Calculated properties

transition state in the aqueous cleavage of the Zn-O bond of Zn(OH)(H2O)2-OZn(OH)(H2O)2 (a cluster model of an oxide of In, Ga, Zn or Sn, such as IGZO or ITO) by OH⁻, 3 further explicit waters, etchant at 1 mol/L, hydrolysis; at this point: Zn-O forms and Zn-O breaks by ωB97M-V/SMD//B3LYP-D4 -> Wiberg bond index (WBI) for the Zn-O bond to the departing group 0.05, IAO partial charge of the central Zn 1.54 e, IAO charge on the leaving O -1.10 e, forming-bond Zn–O Wiberg index 0.11
the first intermediate in the aqueous cleavage of the Zn-O bond of Zn(OH)(H2O)2-OSn(OH)3 (a cluster model of an oxide of In, Ga, Zn or Sn, such as IGZO or ITO) by HF2⁻, 3 further explicit waters, etchant at 1 mol/L, a path on which the metal first binds the new group; at this point: with the bond whole and a new group other than water on the metal by ωB97M-V/SMD//B3LYP-D4 -> Wiberg bond index (WBI) for the Zn-O bond to the departing group 0.17, IAO partial charge of the central Zn 1.58 e, IAO charge on the leaving O -1.00 e, Wiberg bond index (WBI) for the new Zn-F bond 0.18